Calculations on tetragonal CaBeF₄ [I4₁/a, #88] with HSE06 hybrid DFT yield a calculated min. direct gap of 10.49 eV.
With r2SCAN meta-GGA, we obtain for FeSi-type CoGe a bulk modulus of 174 GPa.
Calculations on Cs2SrBr2Cl2 [I4/mmm] with HSE06 hybrid DFT yield a calculated min. direct gap of 5.69 eV.
Calculations on tetragonal Ba(HF₂)F [P4₂/mnm, #136] with G0W0 from r2SCAN (with r2SCAN's spin-orbit coupling added) yield a calculated Eg^dir (G0W0+SOC) of 9.95 eV and a calculated offset of the smallest direct gap above the band gap in G0W0 with SOC of 0.00 eV.